Si-terminated CoSi2(111)/N-terminated TaN(0001) (WC type) coincidence interface with Mn on the Co site, solute coverage 1 atom per 0.86 nm², 7:12 coincidence cell, 10.9° rotation, TaN strained -2.2% and -2.2% by r²SCAN (remark: this method missed its lab check; an idealized interface, with no sites tried inside the TaN; a lower structure may exist; the clean interface may be only metastable; the conductor would break within itself first; the fracture surfaces are metastable) → Rice-Wang strengthening energy per solute atom (positive = strengthening, negative = embrittling), solute remaining on the CoSi2 surface 0.64 eV, ΔW_sep (solute on the CoSi2 fracture surface) 0.12 J m-2